DFT results

tetragonal Ta₃CuZn₂ (#123) was studied in PBEsol (remark: without LO-TO splitting), where its ω_max(Γ) equals 234 1/cm.